First-principles data

## LiRhAl3 (space group Cmcm, #63)
r2SCAN+rVV10, Reuss's bound at 300 K results
r2SCAN Reuss-averaged bulk modulus at 300 K: 118.1 GPa

## Pd6Si (space group Cmcm, #63), (011) facet
r²SCAN results
remark: perhaps lowered by a distortion
surface energy per unit area: 1.6 J m-2

## Ga2BiAs (space group I-42d, #122)
Boltzmann equation in r2SCAN+rVV10 results
remark: without scattering by electrons
highest-to-lowest directional ratio of lattice thermal conductivity κ_l at 300 K obtained by solving the BTE with r2SCAN force constants: 1.11
lowest principal lattice thermal conductivity at 300 K from the phonon Boltzmann equation with r2SCAN force constants: 10.38 W m-1 K-1
average lattice thermal conductivity at 300 K from the Boltzmann transport equation with r2SCAN: 11.11 W m-1 K-1

## AgMg2GaS4 (space group Pmn21), temperature: 600, bands: hse06, carriers: holes, doping: 19
phonons at Γ and the response to a field (r2SCAN+rVV10) results
static dielectric constant ε_s (AMSET input): 7.2
effective polar-optical-phonon (POP) energy: 46 meV

## HfSe3 (space group P21/m, #11)
ensemble Monte Carlo (on r2SCAN's valleys corrected by HSE06) results
remark: with couplings borrowed from higher states, still rising where the simulation ends
peak drift velocity v_p of electrons: 1.33 10⁷ cm/s

## τ-boride Co20Al3B6
time-dependent r2SCAN results
energy loss at the strongest EEL peak by time-dependent density functional theory: 24.4 eV

## LaY3Sc4O12 (space group Pm, #6)
DD-r2SCANH with spin-orbit coupling results
excess of the smallest direct bandgap over the fundamental bandgap at the DD-r2SCANH level: 0.00 eV

## Bi2OS2 (space group P4/nmm, #129), temperature: 900, bands: hse06, carriers: holes, doping: 19
strained cells' stresses (r2SCAN+rVV10) results
P-wave modulus (AMSET input): 113 GPa

## MgGe2O3 (space group Pnma, #62)
r²SCAN results
crystallographic density D_x: 4.43 g/cm3
E_hull (compound itself excluded from the hull): 240 meV/atom
cohesive energy E_c: 4.69 eV atom⁻¹

## CuCdAlS3 (space group Cm, #8)
strained cells' levels (r2SCAN, without spin-orbit coupling) results
hole deformation potential Ξ_h: 1.2 eV

## Ho2Hg3Pb3 (space group Pmmm)
r²SCAN results
Drude plasma frequency calculated with r2SCAN: 5.78 eV
ρ(300 K) for 8 nm × 8 nm wire from r2SCAN: 43.5 μΩ-cm
r2SCAN electron-phonon resistivity at 77 K in the Ziman approximation: 6.99 μΩ-cm
electron mean free time in the Drude model at 300 K: 4.94 fs
r2SCAN phonon-limited TCR at 300 K: 0.337 % per K
r2SCAN electrical resistivity anisotropy ratio (max/min): 1.09

## BaUO4 (space group Pbcm, #57)
r²SCAN results
calculated energy gap: 2.4 eV

## MgMoN2 (space group P63/mmc)
PBEsol, with HSE06's band energies results
electron mobility weighted by the density-of-states effective mass to the power 3/2: 770 cm² V⁻¹ s⁻¹
c-axis electron mobility (tetragonal, trigonal or hexagonal): 0.0 cm² V⁻¹ s⁻¹

## Y4AgIn3 (space group P4/mmm, #123)
r²SCAN results
remark: the magnetic order is undecided
highest magnetic moment on any atom: 0.07 μ_B
magnetization: 0.01 T
absolute spin polarisation at the Fermi level: 10 %
ferromagnetic stabilization energy relative to the lowest competing magnetic order: 0.0 meV per magnetic atom

## Ca2PtO4 (space group Cmmm, #65)
Boltzmann equation in r2SCAN results
ratio of coherence conductivity κ_c to total lattice thermal conductivity κ_L at 300 K (BTE with the r2SCAN functional): 0.76 %
highest-to-lowest directional ratio of lattice thermal conductivity κ_l at 300 K obtained by solving the BTE with r2SCAN force constants: 3.33
lowest principal lattice thermal conductivity at 300 K from the phonon Boltzmann equation with r2SCAN force constants: 12.87 W m-1 K-1
mean fractional phonon linewidth at T = 300 K from r²SCAN Boltzmann transport calculations: 1.03 %
average lattice thermal conductivity at 300 K from the Boltzmann transport equation with r2SCAN: 23.32 W m-1 K-1
average lattice thermal conductivity at 300 K for a grain size of 20 nm (r2SCAN): 7.48 W m-1 K-1

## ZnIn2Se4 (space group I-4, #82), temperature: 300
Boltzmann equation in PET-MAD, on a structure that the potential relaxed and DFT didn't results
coherence fraction κ_C/κ_L at 300 K (MLIP, BTE): 1.12 %
fraction of the scattering of heat-carrying phonons arising from four-phonon (4ph) processes at 300 K in a Boltzmann transport calculation with a machine learning interatomic potential (MLIP): 8.8 %
κ-weighted median phonon MFP (MLIP, BTE, 300 K): 80.7 nm
κ_ph(300 K) along a from Boltzmann transport with a machine-learned force field: 5.01 W m-1 K-1
κ_lat along the b axis at 300 K from the phonon Boltzmann equation with a machine-learned potential: 5.01 W m-1 K-1
κ_ph ∥ c (300 K, BTE, ML potential): 5.94 W m-1 K-1

## Na2MgGeTe4 (space group I-42m, #121)
HSE06 results
calculated minimum direct energy gap: 0.87 eV

## Na3MgHP2O8 (space group P-1)
HSE06 results
calculated energy gap: 7.0 eV

## Heusler Co2FeSn (space group Fm-3m, #225), (331) facet
r²SCAN results
surface energy per unit area: 1.9 J m-2

## Sc2SbS (space group P63/mmc, #194)
r²SCAN results
B_0: 84 GPa

## Bi4As2S3 (space group P-3m1, #164)
r2SCAN+rVV10 results
crystallographic density D_x: 7.57 g/cm3
E_hull (compound itself excluded from the hull): 60 meV/atom
cohesive energy E_c: 3.05 eV atom⁻¹

## Ca8N5 (space group C2/m, #12), (001) facet
r²SCAN results
surface energy per unit area: 0.7 J m-2

## orthorhombic YCrO3
r2SCAN with independent particles and HSE06's gap results
V_d: 38.6
variation of the optical absorption onset with polarisation: 0.10 eV
ion-clamped dielectric constant within the independent-particle approximation (IPA): 4.35
maximum theoretical power conversion efficiency (PCE) of a solar absorber layer 30 nm thick: 0.0 %
α(589 nm): 0.00 per μm

## Cd4SiSe6 (space group Cc)
r2SCAN+rVV10 results
E_f: -0.7 eV atom⁻¹